First-principles data

DFT (PBEsol) predicts that Te substituting for Cu at the Σ9 (221)[1-10] symmetric tilt grain boundary in fcc Cu (one Te atom per 0.39 nm² of boundary, pulled along its normal at 0 K with the lateral lattice held, 80-site bicrystal 5.1 Å across at its narrowest with boundaries 12 Å apart, strain counted from the clean bicrystal's length, tension positive) (remark: a rearranged structure's, as it has already given way in part) has a normal stress at 12% elongation of 9.1 GPa, a normal stress at 15% elongation of 10.9 GPa and a normal stress at 16.5% elongation of 11.0 GPa.